Calculated properties

| Crystal | Space group | Theory | Remark | ω$_{max}$(Γ) [1/cm] |
|---|---|---|---|---|
| MgSb$_{2}$C$_{2}$ | P$\bar{3}$m1 | PET-OMat-S (machine-learned potential) | without LO-TO splitting | 610 |
| In$_{4}$GaN$_{2}$Sb$_{3}$ | R3m | PET-OMat-S (machine-learned potential) | without LO-TO splitting | 491 |